First-principles data

[LC-ωPBE-D3(BJ)/SMD//B3LYP-D4] Si–N bond cleavage in the silicon nitride cluster model Si(NHSiH3)(NH2)2-NHSiH3 by HF with HCl in aqueous solution, 3 further explicit waters, etchant at 1 mol/L, its parts already together, associative path (remark: this method missed its lab check; probably overstates the barrier, as another protonated group would leave first; ωB97M-V's Si-N barriers are far below those from measured etch rates): ΔG‡(25 °C, largest rise from reactants or any earlier minimum) = 47.2 kJ/mol, common logarithm of the transition-state theory (TST) rate per bond per second with 1 molar pre-associated etchant at 25 °C = 4.5
[ωB97M-V/SMD//B3LYP-D4] Si–H hydrolysis of SiH3-H (aqueous, NH3-assisted), 3 further explicit waters, etchant at 1 mol/L, an alternative to the lowest path found, associative path (remark: this method missed its lab check): ΔG‡(25 °C, largest rise from reactants or any earlier minimum) = 94.7 kJ/mol
[LC-ωPBE-D3(BJ)/SMD//B3LYP-D4] OH⁻ attack on an In(OH)2(H2O)-AsH2 cluster representing InAs with In–As bond rupture in aqueous medium, 6 further explicit waters, etchant at 1 mol/L, hydrolysis (remark: this method missed its lab check; the metal has fewer neighbors than in many solids, so may react far more easily than its film; the metal may hold too few waters; ωB97M-V's barriers on metals are below measured ones): ΔG‡(25 °C, largest rise from reactants or any earlier minimum) = 100.4 kJ/mol, log10 of the pseudo-first-order Eyring rate constant per bond in s⁻¹ at 25 °C and 1 mol/L etchant = -4.8
[r2SCAN-D4/SMD//B3LYP-D4] acid hydrolysis of the Sn–O bond in the SnO2 cluster model Sn(OH)3-OSn(OH)3 by aqueous H3O⁺, 2 further explicit waters, etchant at 1 mol/L, hydrolysis (remark: this method missed its lab check; rough, as its top isn't a saddle; the metal has fewer neighbors than in many solids, so may react far more easily than its film; the metal may hold too few waters; ωB97M-V's barriers on metals are below measured ones; forms with a further bridge, which can be much lower, were left out): ΔG‡(25 °C, largest rise from reactants or any earlier minimum) = 45.7 kJ/mol, log10 of the pseudo-first-order Eyring rate constant per bond in s⁻¹ at 25 °C and 1 mol/L etchant = 4.8
[ωB97M-V/SMD//B3LYP-D4] SiH2(OH)-SiH3 + H2O2 + F⁻ in water, oxidation at the Si-Si bond (cluster model of silicon), 3 further explicit waters, etchant at 1 mol/L, its parts already together, multistep oxidation (remark: this method missed its lab check): ΔG‡(25 °C, largest rise from reactants or any earlier minimum) = 62.0 kJ/mol, common logarithm of the transition-state theory (TST) rate per bond per second with 1 molar pre-associated etchant at 25 °C = 1.9
[ωB97M-V/SMD//B3LYP-D4] Zr-O bond-breaking step in wet etching of ZrO2 (modeled by the Zr(OH)3-OZr(OH)3 cluster) by liquid water, 4 further explicit waters, in pure water, hydrolysis (remark: this method missed its lab check; the metal has fewer neighbors than in many solids, so may react far more easily than its film; the metal may hold too few waters; ωB97M-V's barriers on metals are below measured ones; forms with a further bridge, which can be much lower, were left out): ΔG‡(25 °C, largest rise from reactants or any earlier minimum) = 51.0 kJ/mol, decadic logarithm of the Eyring–Polanyi rate per bond in s⁻¹ at 25 °C in neat water = 3.9
[r2SCAN-D4/SMD//B3LYP-D4] the aqueous cleavage of the Si-H bond of Si(OSiH3)(SiH3)2-H (a cluster model of silicon's native oxide) by NH2O⁻, 3 further explicit waters, etchant at 1 mol/L, associative path (remark: this method missed its lab check): ΔG‡(25 °C, largest rise from reactants or any earlier minimum) = 56.9 kJ/mol, log10 of the pseudo-first-order Eyring rate constant per bond in s⁻¹ at 25 °C and 1 mol/L etchant = 2.8
[PBE0-D3(BJ)/SMD//B3LYP-D4] NH3-induced Ti–N bond rupture in the oxidized titanium nitride surface model Ti(OH)3-NHTi(OH)3 under aqueous conditions, 3 further explicit waters, etchant at 1 mol/L, a path on which the metal first binds the new group (remark: this method missed its lab check; the metal has fewer neighbors than in many solids, so may react far more easily than its film; the metal may hold too few waters; ωB97M-V's barriers on metals are below measured ones; forms with a further bridge, which can be much lower, were left out): ΔG‡(25 °C, largest rise from reactants or any earlier minimum) = 33.8 kJ/mol, log10 of the pseudo-first-order Eyring rate constant per bond in s⁻¹ at 25 °C and 1 mol/L etchant = 6.9
[ωB97M-V/SMD//B3LYP-D4] rupture of the Sc-N linkage in the Sc(OH)2(H2O)-NHSc(OH)2(H2O) cluster (a model of ScN) by H2O2 with its O-O bond intact, in water, 3 further explicit waters, etchant at 1 mol/L, a path on which the metal first binds the new group (remark: this method missed its lab check; the metal has fewer neighbors than in many solids, so may react far more easily than its film; the metal may hold too few waters; ωB97M-V's barriers on metals are below measured ones; forms with a further bridge, which can be much lower, were left out): ΔG‡ at 25 °C (maximum rise in G from the reactants or any prior on- or off-path minimum) = 56.3 kJ/mol, log10 of the pseudo-first-order Eyring rate constant per bond in s⁻¹ at 25 °C and 1 mol/L etchant = 2.9
[ωB97M-V/C-PCM//B3LYP-D4] aqueous oxidation of the Si-Si bond of SiH-Si under the dimer of a nine-atom cage cut from Si(100) and capped with H (a cluster model of silicon) by peracetic acid, 3 further explicit waters, etchant at 1 mol/L, multistep oxidation (remark: this method missed its lab check): ΔG‡(25 °C, largest rise from reactants or any earlier minimum) = 118.8 kJ/mol, log10 of the pseudo-first-order Eyring rate constant per bond in s⁻¹ at 25 °C and 1 mol/L etchant = -8.0
[ωB97M-V/SMD//B3LYP-D4] the aqueous cleavage of the Si-N bond of Si(NHSiH3)2F-NHSiH3 (a cluster model of silicon nitride) by water (helped by HF), 3 further explicit waters, etchant at 1 mol/L, associative path (remark: this method missed its lab check; another of the molecules may react from a side branch more easily; ωB97M-V's Si-N barriers are far below those from measured etch rates): ΔG‡(25 °C, largest rise from reactants or any earlier minimum) = 58.5 kJ/mol, log10 of the pseudo-first-order Eyring rate constant per bond in s⁻¹ at 25 °C and 1 mol/L etchant = 2.5
[r2SCAN-D4/SMD//B3LYP-D4] the aqueous cleavage of the Si-N bond of Si(NH2)3-NH2 (a cluster model of silicon nitride) by water, 6 further explicit waters, in pure water, associative path (remark: this method missed its lab check; ωB97M-V's Si-N barriers are far below those from measured etch rates): ΔG‡(25 °C, largest rise from reactants or any earlier minimum) = 56.8 kJ/mol, decadic logarithm of the Eyring–Polanyi rate per bond in s⁻¹ at 25 °C in neat water = 2.8
[ωB97M-V/C-PCM//B3LYP-D4] aqueous cleavage of the Si-As bond of SiH2(OH)-AsH2 (a cluster model of arsenic-doped silicon) by F⁻ with NH4⁺, 3 further explicit waters, etchant at 1 mol/L, its parts already together, associative path (remark: this method missed its lab check): ΔG‡(25 °C, largest rise from reactants or any earlier minimum) = 38.4 kJ/mol, common logarithm of the transition-state theory (TST) rate per bond per second with 1 molar pre-associated etchant at 25 °C = 6.1
[r2SCAN-D4/SMD//B3LYP-D4] aqueous cleavage of the Si-Si bond of SiF-Si at a corner of a ten-atom cage cut from silicon and capped with H, as on a (111) face (a cluster model of silicon) by acid hydrolysis with H3O⁺, 3 further explicit waters, etchant at 1 mol/L, an alternative to the lowest path found, direct path with no adduct (remark: this method missed its lab check; a structure keeps a stray imaginary mode; probably too high, as the hydronium must stay beside the bond): ΔG‡(25 °C, largest rise from reactants or any earlier minimum) = 163.9 kJ/mol
[DLPNO-CCSD(T)/CBS//B3LYP-D4 plus ωB97M-V/SMD solvation] the aqueous cleavage of the Si-O bond of Si(OH)2F-OH by F⁻ with NH4⁺, 3 further explicit waters, etchant at 1 mol/L, its parts already together, an alternative to the lowest path found, associative path (remark: this method missed its lab check): ΔG‡(25 °C, largest rise from reactants or any earlier minimum) = 48.9 kJ/mol
[ωB97M-V/C-PCM//B3LYP-D4] the aqueous cleavage of the Si-N bond of Si(NH2)3-NH2 (a cluster model of silicon nitride) by OH⁻, no further explicit waters, etchant at 1 mol/L, associative path (remark: this method missed its lab check; with so few waters the barrier may be far off; ωB97M-V's Si-N barriers are far below those from measured etch rates): ΔG‡(25 °C, largest rise from reactants or any earlier minimum) = 50.2 kJ/mol, log10 of the pseudo-first-order Eyring rate constant per bond in s⁻¹ at 25 °C and 1 mol/L etchant = 4.0
[PBE0-D3(BJ)/SMD//B3LYP-D4] the aqueous cleavage of the Si-O bond of SiF3-OZr(OH)3 (a cluster model of a silicate of Zr) by water (helped by H3PO4), 3 further explicit waters, etchant at 1 mol/L, an alternative to the lowest path found, associative path (remark: this method missed its lab check; the metal has fewer neighbors than in many solids, so may react far more easily than its film; the metal may hold too few waters; forms with a further bridge, which can be much lower, were left out): ΔG‡(25 °C, largest rise from reactants or any earlier minimum) = 55.4 kJ/mol
[ωB97M-V/C-PCM//B3LYP-D4] aqueous cleavage of the Si-C bond of SiF3-CH2SiH3 (a cluster model of SiC or SiCO) by HF with H3O⁺, 3 further explicit waters, etchant at 1 mol/L, its parts already together, associative path (remark: this method missed its lab check): ΔG‡(25 °C, largest rise from reactants or any earlier minimum) = 165.9 kJ/mol, common logarithm of the transition-state theory (TST) rate per bond per second with 1 molar pre-associated etchant at 25 °C = -16.3
[PBE0-D3(BJ)/SMD//B3LYP-D4] the aqueous cleavage of the Ti-O bond of Ti(OH)F2-OTi(OH)3 (a cluster model of TiO2) by HF, 3 further explicit waters, etchant at 1 mol/L, a path on which the metal first binds the new group (remark: this method missed its lab check; rough, as its top isn't a saddle; the metal has fewer neighbors than in many solids, so may react far more easily than its film; the metal may hold too few waters; ωB97M-V's barriers on metals are below measured ones; forms with a further bridge, which can be much lower, were left out): ΔG‡(25 °C, largest rise from reactants or any earlier minimum) = 61.8 kJ/mol, log10 of the pseudo-first-order Eyring rate constant per bond in s⁻¹ at 25 °C and 1 mol/L etchant = 2.0
[ωB97M-V/C-PCM//B3LYP-D4] the aqueous cleavage of the Si-O bond of Si(OSiH3)F2-OSiH3 (a cluster model of SiO2) by water, no further explicit waters, etchant at 1 mol/L, direct path with no adduct (remark: this method missed its lab check): ΔG‡(25 °C, largest rise from reactants or any earlier minimum) = 127.1 kJ/mol, decadic logarithm of the Eyring–Polanyi rate per bond in s⁻¹ at 25 °C in neat water = -9.5
[LC-ωPBE-D3(BJ)/SMD//B3LYP-D4] aqueous oxidation of the Si-Si bond of SiF3-SiH2BH3⁻ (a cluster model of boron-doped silicon) by HO2⁻, 3 further explicit waters, etchant at 1 mol/L, multistep oxidation (remark: this method missed its lab check; continuum solvation is poor at so high a charge): ΔG‡(25 °C, largest rise from reactants or any earlier minimum) = 57.1 kJ/mol, log10 of the pseudo-first-order Eyring rate constant per bond in s⁻¹ at 25 °C and 1 mol/L etchant = 2.8
[ωB97M-V/SMD//B3LYP-D4] Ge-H bond oxidation by aqueous ClO⁻ (SiGe cluster model Ge(SiH3)3-H), 3 further explicit waters, etchant at 1 mol/L, one-step oxidation (remark: this method missed its lab check; B3LYP-D4 and ωB97M-V disagree, so the saddle may be misplaced; only the oxidant's O transfer was searched, and its Cl transfer may be much faster; ωB97M-V's barriers for Ge and SiGe are far above those from measured etch rates): ΔG‡(25 °C, largest rise from reactants or any earlier minimum) = 113.1 kJ/mol, log10 of the pseudo-first-order Eyring rate constant per bond in s⁻¹ at 25 °C and 1 mol/L etchant = -7.0, log_10 of the per-bond second-order Eyring rate constant (M⁻¹ s⁻¹) at 25 °C in the dilute limit = -7.0
[PBE0-D3(BJ)/SMD//B3LYP-D4] the aqueous cleavage of the Si-C bond of Si(OSiH3)(OH)2-CH3 (a cluster model of a low-k organosilicate) by HF with H3O⁺, 3 further explicit waters, etchant at 1 mol/L, its parts already together, associative path (remark: this method missed its lab check): ΔG‡(25 °C, largest rise from reactants or any earlier minimum) = 158.7 kJ/mol, common logarithm of the transition-state theory (TST) rate per bond per second with 1 molar pre-associated etchant at 25 °C = -15.0
[ωB97M-V/C-PCM//B3LYP-D4] oxidative attack of H2SO5 on the Si–Ge bond of the SiH3–GeH3 cluster model of SiGe in water, 3 further explicit waters, etchant at 1 mol/L, its parts already together, one-step oxidation (remark: this method missed its lab check; ωB97M-V's barriers for Ge and SiGe are far above those from measured etch rates): ΔG‡(25 °C, largest rise from reactants or any earlier minimum) = 153.5 kJ/mol, common logarithm of the transition-state theory (TST) rate per bond per second with 1 molar pre-associated etchant at 25 °C = -14.1